Within MACE-MPA-0 (machine-learned potential), Ca2Ag2ZnNi7 (Pm) is found to have a B0 of 97 GPa.
Within GGA-PBEsol, TaIr2Al5 (I4/mmm) (in the unit cell of TaCo2Al5) is found to have a B0 of 251 GPa.
Within PET-OMAD-S+D3(BJ) (machine-learned potential), Mg3Cd2S2Te3 (Cm) is found to have a B0 of 46 GPa.
Within GGA-PBEsol, La2Ni2SnSiP2 (P4mm) is found to have a B0 of 85 GPa.
Ga5InN6 (Pmm2) was studied in r²SCAN, where its B0 equals 184 GPa.
Within EAM (force field), AuAg4 (I4/mmm) is found to have a B0 of 110 GPa.
Ti5Ga (Cmmm) was studied in r²SCAN, where its B0 equals 118 GPa.
Within MACE-MPA-0+D3(BJ) (machine-learned potential), Li2MgCdAs2 (P-4m2) is found to have a B0 of 59 GPa.
Within r²SCAN, Sr3NbN3 (Cmcm) is found to have a B0 of 73 GPa.
Ir8Ag (I4/mmm) was studied in SevenNet-l3i5 (machine-learned potential), where its B0 equals 295 GPa.
Re6IrCo (P4/mmm) was studied in MACE-MPA-0 (machine-learned potential), where its B0 equals 344 GPa.
Within SevenNet-0 (machine-learned potential), InAu2Al2P5 (C2221) is found to have a B0 of 81 GPa.
SrMg2As2O8 (P-3) was studied in r²SCAN, where its B0 equals 77 GPa.
Within r²SCAN, CrRu8 (I4/mmm) is found to have a B0 of 325 GPa.
Within SevenNet-l3i5 (machine-learned potential), TlHgNO3Cl2 (P63/mmc) is found to have a B0 of 12 GPa.
Within GGA-PBEsol, ScSi (Pnma) is found to have a B0 of 109 GPa.
Within WC, cubic CaSiO3 perovskite is found to have a B0 of 231 GPa. In experiments on CaSiO3 (Pm-3m), the bulk modulus is 232 GPa (perovskite, 298 K, isothermal).
Within SevenNet-l3i5 (machine-learned potential), Ag3CuRu2 (Amm2) is found to have a B0 of 142 GPa.
Within PET-OMat-S+D3(BJ) (machine-learned potential), Mg3Zn3Se5Te (P3m1) is found to have a B0 of 52 GPa.
LuBiO3 (R3c) was studied in HSE, where its B0 equals 38 GPa.
Within r²SCAN, CaSb4 (P21/c) is found to have a B0 of 30 GPa.
Within GGA-PBEsol, La4PdAg3 (Pmm2) is found to have a B0 of 56 GPa.
Within MACE-MPA-0 (machine-learned potential), BaAg2SiS3Se (P1) is found to have a B0 of 37 GPa.
Within MACE-MPA-0 (machine-learned potential), Fe3CoPt4 (C2/m) is found to have a B0 of 213 GPa.